amorphous InGaZnO4 quenched at 270 K/ps, Ga atom (bonded to 4 O; 3.06 Å from the defect) at an O vacancy (charge 0; the missing O was bonded to 2 In and 1 Ga; nearest metals In at 1.7 Å, In at 2.1 Å, Ga at 2.4 Å, Ga at 3.1 Å and Ga at 3.4 Å); LAK on r2SCAN geometries (remark: such values missed their lab check; a learned potential made the glass; the structure isn't a minimum in HSE06); ⁷¹Ga C_Q: 15.9 MHz